First-principles data

We ran r2SCAN shifted to the HSE06 gap on K2LiBO3 (C2, no. 5) and found that its refractive index at 589 nm (at 41° from a) is 1.57, its refractive index at 589 nm (along b) is 1.59 and its refractive index at 589 nm (at 28° from c) is 1.60.

We ran r2SCAN+rVV10 shifted to the HSE06 gap on C16H15AgN4O3S (P-1) and found that its onset of direct absorption at 1 per μm is 3.45 eV, its theoretical onset above band gap is 0.08 eV, its onset of direct absorption at 10 per μm is 3.83 eV, its direct absorption at 589 nm is 0.00 per μm and its efficiency of an ideal solar cell 0.5 μm thick by direct absorption is 1.4 %.

When Hf4GeP7 (Pm, no. 6) is calculated with DFT-r2SCAN, the nearest neighbours (P–P) is 2.37 Å, the nearest neighbours (Ge–P) is 2.43 Å and the nearest neighbours (Hf–P) is 2.65 Å.

We ran DFT-r2SCAN on Nb2Co3Ni3 (Pmmm, no. 47) and found that its bulk modulus is 227 GPa.

When cubic perovskite CsYbF3 is calculated with DFT-r2SCAN, the plasma frequency is 0.87 eV, the rms Fermi velocity is 1.53 ×10⁵ m/s and the resistivity times mean free path is 224 ×10⁻¹⁶ Ω m².

We ran DFT-r2SCAN on Fr3(SO4)2 (C2/m) and found that its magnetisation is 0.043 T.

We ran DFT-r2SCAN on BiMg2O2(PO4) (Pnma, no. 62) and found that its shear modulus is 51.7 GPa, its Young's modulus is 132 GPa, its Poisson ratio is 0.28, its density is 5.20 g/cm³, its hydrostatic bulk modulus is 94.7 GPa and its universal anisotropy index is 0.85.

We ran DFT-r2SCAN on Ta6MnIn (Pm-3, no. 200) and found that its nearest neighbours (Ta–Ta) is 2.55 Å, its nearest neighbours (Ta–Mn) is 2.91 Å and its nearest neighbours (Ta–In) is 2.93 Å.

We ran DFT-r2SCAN on Sc5AuIn4 (P4/mmm) and found that its mean Bader charge (Sc) is 1.35 e, its mean Bader charge (Au) is -1.69 e and its mean Bader charge (In) is -1.27 e.

When Pa2IrS6 (P2_1/c, no. 14) is calculated with DFT-HSE06, the sizes of the largest moments within atomic spheres (Pa) is 0.87 μB.

We ran DFT-r2SCAN on CoPt5Sb (P4/mmm) (remark: metallic, and in good metals electrons carry most of the heat) and found that its bulk over shear modulus is 2.72, its longitudinal sound speed is 4.28 km/s, its transverse sound speed is 2.13 km/s, its mean sound speed is 2.39 km/s, its Debye temperature is 279 K and its minimum lattice thermal conductivity is 0.73 W/(m K).

We ran r2SCAN+rVV10 on BaPd2P (I4_1/amd, no. 141) and found that its nearest neighbours (Pd–P) is 2.32 Å and its nearest neighbours (Ba–Pd) is 3.46 Å.